Calculated properties

- Ti4CuGa7Al4 [Immm]: DFT-r2SCAN ρ 5.90 g/cm^3, formation energy with respect to competing phases 17 meV/atom, crystal binding energy relative to isolated atoms 3.97 eV/atom, DOS(E_F) 0.35 per eV per atom
- BeHfTe [#129]: r2SCAN+rVV10 ρ 8.17 g/cm^3, crystal binding energy relative to isolated atoms 4.42 eV/atom, DOS(E_F) 0.576 per eV per atom
- Mn16TeS15 [#217]: DFT-HSE06 ρ 3.41 g/cm^3, formation energy with respect to competing phases 10 meV/atom
- NiPtCuIn [#47]: DFT-r2SCAN ρ 12.63 g/cm^3, formation energy with respect to competing phases 55 meV/atom, crystal binding energy relative to isolated atoms 4.41 eV/atom, DOS(E_F) 0.35 per eV per atom
- Ra6AgS5 [Cmcm]: r2SCAN+rVV10 ρ 6.21 g/cm^3, formation energy with respect to competing phases 17 meV/atom, crystal binding energy relative to isolated atoms 4.30 eV/atom, DOS(E_F) 0.28 per eV per atom
- Mn2Co2CuSb2 [P-4m2]: DFT-r2SCAN ρ 8.10 g/cm^3, formation energy with respect to competing phases 79 meV/atom, crystal binding energy relative to isolated atoms 3.64 eV/atom, DOS(E_F) 0.36 per eV per atom
- Li3Ir3In2 [#115]: r2SCAN+rVV10 ρ 11.59 g/cm^3, formation energy with respect to competing phases 120 meV/atom, crystal binding energy relative to isolated atoms 4.31 eV/atom, DOS(E_F) 0.33 per eV per atom
- double perovskite Ba2YBiO6: DFT-r2SCAN ρ 6.97 g/cm^3, formation energy with respect to competing phases 7 meV/atom, crystal binding energy relative to isolated atoms 5.42 eV/atom
- ZnSiTeO6 [#102]: DFT-r2SCAN ρ 5.97 g/cm^3, formation energy with respect to competing phases 102 meV/atom, crystal binding energy relative to isolated atoms 4.57 eV/atom
- AgBi4Te3 [#166]: r2SCAN+D4 ρ 8.54 g/cm^3, DOS(E_F) 0.33 per eV per atom
- Sc2Zr5GeSe14 [#2]: DFT-r2SCAN ρ 4.90 g/cm^3, formation energy with respect to competing phases 29 meV/atom, crystal binding energy relative to isolated atoms 4.96 eV/atom
- Sc2Zr3Hg4B8 [#164]: DFT-r2SCAN ρ 8.88 g/cm^3, formation energy with respect to competing phases 31 meV/atom, crystal binding energy relative to isolated atoms 5.26 eV/atom, DOS(E_F) 0.20 per eV per atom
- Sc3Ge10SbTe16 [P-1]: r2SCAN+rVV10 ρ 5.93 g/cm^3, crystal binding energy relative to isolated atoms 3.56 eV/atom
- ScMg3 [I-43m]: DFT-r2SCAN ρ 2.10 g/cm^3, formation energy with respect to competing phases 47 meV/atom, DOS(E_F) 0.65 per eV per atom
- TaTe4S2 [#1]: r2SCAN+rVV10 ρ 5.98 g/cm^3, formation energy with respect to competing phases 21 meV/atom, crystal binding energy relative to isolated atoms 4.00 eV/atom, DOS(E_F) 0.27 per eV per atom
- VF4 [P21/c]: r2SCAN+U+rVV10 ρ 3.49 g/cm^3, formation energy with respect to competing phases -37 meV/atom; vs experiment: density 3.15 g/cm³ (293 K, pyknometry)